DFT results

| compound | symmetry | system | functional | remark | result |
|---|---|---|---|---|---|
| LiFe2ZnAs2 | P4mm | +2% uniaxial strain along [001], other dimensions held | DFT (PBE) | - | density of states within about 0.2 eV of the Fermi level 0.596 states/eV per atom; energy relative to the unstrained cell 3.167 meV/atom; uniaxial stress, positive in tension 3.265 GPa |
| Li5Ni2Fe5O12 | C2 | - | PBE+U | - | lattice constant a 5.164 Å; lattice constant b 8.872 Å; lattice constant c 9.813 Å; β of the conventional cell 99.80 ° |
| monoclinic HgP2 | P2_1/c, #14 | in the unit cell of ZnP2 | DFT (r2SCAN) | - | hole mass (harmonic mean over directions) 0.357 m_e |
| orthorhombic HfZr2Ta3N6 | Pmm2, #25 | (010) biaxial strain, ε = +0.5% | DFT (PBE) | - | volume 11.4 Å³ per atom |
| cubic NiZrF6 | Fm-3m, #225 | - | DFT (PBE) | - | net moment 0.25 μB per atom |
| cubic Gd3Ru2Ga | Fd-3m, #227 | - | PBE+U | - | volume 21.7 Å³ per atom |
| hexagonal Mn3Sn | P6_3/mmc, #194 | (0001) biaxial strain, ε = +1% | DFT (PBEsol) | - | lattice constant a 5.421 Å; lattice constant c 4.225 Å; density 8.757 g/cm³; mean distance to the nearest neighbour 2.508 Å; shortest distance from Mn to its first shell of neighbours 2.439 Å; longest distance from Mn to its first shell of neighbours 2.982 Å |
| tetragonal Zn3SnTe4 | P4/mmm, #123 | - | PET-OMAD-S (machine-learned potential) | - | elastic constant C44 11.45 GPa; Poisson's ratio (Hill average) 0.339; longitudinal speed of sound in a polycrystal 3.459 km/s; transverse speed of sound in a polycrystal 1.706 km/s; elastic Debye temperature 195.6 K |
| orthorhombic Ga3PAs2 | Imm2, #44 | in the unit cell of In3PAs2 | DFT (PBEsol) | - | bulk modulus 20 GPa |
| trigonal Cu3IBr2 | P-3m1, #164 | - | DFT (PBE) | doubtful | density of states within about 0.2 eV of the Fermi level 0.108 states/eV per atom |
| InNaO | P4222 | - | MACE-MPA-0 (machine-learned potential) | - | volume 22.1 Å³ per atom |
| alpha-MoCl3 | - | (001) plane strained biaxially by -3.6%, remaining dimensions unchanged | HSE06@PBE | - | largest spin moment on one atom 1.414 μB |